| compound | symmetry | system | method | remark | result |
|---|---|---|---|---|---|
| ordered CuIn0.5Ga0.5O2 | Pnnm | +2% biaxial strain in the (100) plane | DFT (PBE) | - | longest distance from Cu to its first shell of neighbours 1.895 Å; strain normal to the (100) plane -1.662 % |
| Hf4CoCu | C2/m | -1.5% uniaxial strain along [010] | DFT (PBE) | - | longest distance from Cu to its first shell of neighbours 3.196 Å; mean transverse strain 0.478 % |
| eta2-AlCu | C2/m | +0.8% uniaxial strain along [100] | DFT (PBEsol) | - | longest distance from Cu to its first shell of neighbours 2.754 Å; mean transverse strain -0.181 % |
| KCu2NbSe4 | Ama2 | - | DFT (PBE) | - | longest distance from Cu to its first shell of neighbours 2.464 Å |
| Ni3Cu3Sn2 | Pm | -2% uniaxial strain along [100] | DFT (PBE) | - | longest distance from Cu to its first shell of neighbours 2.837 Å; mean transverse strain 0.849 % |
| NbCoCu | Imma | -1.6% biaxial strain in the (001) plane | DFT (PBEsol) | - | longest distance from Cu to its first shell of neighbours 2.386 Å; strain normal to the (001) plane 1.704 % |
| NiCu3 | Cmmm | +2.4% biaxial strain in the (100) plane | DFT (PBEsol) | - | longest distance from Cu to its first shell of neighbours 2.573 Å; strain normal to the (100) plane -1.827 % |
| AuCuSn8 | C222 | - | DFT (PBE) | - | longest distance from Cu to its first shell of neighbours 2.824 Å |
| LiCaCu4 | Cmmm | +1% biaxial strain in the (100) plane | DFT (PBE) | - | longest distance from Cu to its first shell of neighbours 3.052 Å; strain normal to the (100) plane -0.735 % |
| Na3CuO2 | Ibam | -2.4% biaxial strain in the (001) plane | DFT (PBEsol) | - | longest distance from Cu to its first shell of neighbours 1.854 Å; strain normal to the (001) plane 1.660 % |
| Ag3CuIn8 | C222 | -2.4% uniaxial strain along [100] | r2SCAN meta-GGA | - | longest distance from Cu to its first shell of neighbours 2.900 Å; mean transverse strain 0.900 % |
| Cu6AlGe | Pmm2 | +2% biaxial strain in the (100) plane | DFT (PBEsol) | - | longest distance from Cu to its first shell of neighbours 2.680 Å; strain normal to the (100) plane -1.537 % |
| MnCu3 | Cmmm | -1.5% uniaxial strain along [010] | DFT (PBEsol) | not the ground state | longest distance from Cu to its first shell of neighbours 2.601 Å; mean transverse strain 0.645 % |
| Cu3TaAs2I2 | Cmm2 | -1.5% biaxial strain in the (010) plane | DFT (PBEsol) | doubtful | longest distance from Cu to its first shell of neighbours 2.978 Å |
| Cu3AsS4 | Pmn21 | +0.75% biaxial strain in the (001) plane | DFT (PBEsol) | - | longest distance from Cu to its first shell of neighbours 2.289 Å; strain normal to the (001) plane -0.439 % |
| CuInAl | Amm2 | +0.5% uniaxial strain along [100] | DFT (PBE) | - | longest distance from Cu to its first shell of neighbours 2.822 Å; mean transverse strain -0.176 % |
| copper diphosphide (CuP2) | P21/c | +0.5% biaxial strain in the (010) plane | DFT (PBE) | - | longest distance from Cu to its first shell of neighbours 2.491 Å |
| AgCu7O4 | P2/m | +1.5% biaxial strain in the (010) plane | DFT (PBEsol) | - | longest distance from Cu to its first shell of neighbours 1.859 Å; strain normal to the (010) plane -2.523 % |
| CoAu2Cu | C2/m | -1% biaxial strain in the (100) plane | DFT (PBEsol) | - | longest distance from Cu to its first shell of neighbours 2.778 Å; strain normal to the (100) plane 0.931 % |
| ordered Ba0.5Sr0.5CuO2 | Amm2 | -1.6% uniaxial strain along [100] | DFT (PBE) | - | longest distance from Cu to its first shell of neighbours 2.003 Å; mean transverse strain 0.408 % |
| Ag2Cu3Al3 | C2/m | at 4 GPa | r2SCAN meta-GGA | - | longest distance from Cu to its first shell of neighbours 3.218 Å; change in volume -3.003 % |
| Ti3WIrCu5 | Amm2 | - | r2SCAN meta-GGA | - | longest distance from Cu to its first shell of neighbours 3.105 Å |
| Cu5NiSn2 | Amm2 | - | r2SCAN meta-GGA | - | longest distance from Cu to its first shell of neighbours 2.952 Å |
| Pd3AuCu4 | Pmm2 | -3% uniaxial strain along [001] | DFT (PBEsol) | - | longest distance from Cu to its first shell of neighbours 2.725 Å |